First-principles data

NbW3Se8 [P-6m2] by r2SCAN meta-GGA -> DOS within ~0.4 eV of EF 0.228 states/eV per atom
GaBN₂(112̄0) [R3m], 8.6 Å thin film by HSE06@PBE -> conduction band minimum below the vacuum level 2.74 eV